amorphous Si₄₄O₆₆ (SiOₓ, x = 1.5), reaction Si-O + H2 → Si-H + H-O of one molecule with one Si-O bond, at one 1.66 Å bond picked for a low transition state, with the attacked Si bonded to 2 O and 2 Si, and the leaving O to 2 Si at an angle of 147° to the bond, at the transition state
functional: r²SCAN+rVV10
remark: the glass is a bond-switching model
imag. freq. (rest of host fixed): 862 cm^-1
separation between the Si under attack and the departing O: 1.90 Å
distance between the attacked Si and the attacking H of the molecule: 1.75 Å
distance between the attacking H of the molecule and the transferred H: 1.19 Å
d(O_leaving–H_transferred): 1.10 Å

hydrogenated amorphous silicon (a-Si:H) containing 10% hydrogen (H₁₂Si₁₀₈ supercell), reaction Si-H + NH3 → Si-NH2 + H2 of one molecule with one Si-H bond, at one 1.5 Å bond picked as typical, with the attacked Si bonded to H at 1.50, Si at 2.30, Si at 2.32 and Si at 2.32 Å, and the leaving H to 1 Si, at the transition state
functional: r²SCAN+rVV10
remark: a learned potential made the glass; the highest of 2 saddles
imag. freq. (rest of host fixed): 298 cm^-1
separation between the Si under attack and the departing H: 2.00 Å
d(Si–N) between the attacked atom and the N from the molecule: 1.92 Å
N–H distance (N from the molecule, H the transferred atom): 1.03 Å
H(leaving)–H(transferred) distance: 2.13 Å